- chalcopyrite AlCuSe2 (I-42d, No. 122), point defect Nb_Cu, 1 of 10 replaced: TM total magnetic moment per cell 3.927 Bohr magnetons, largest atomic spin magnetic moment 2.094 Bohr magnetons
- ordered PtSe1.5S0.5 (P-3m1, No. 164): rev-vdW-DF2 volume per atom 20 Å³/atom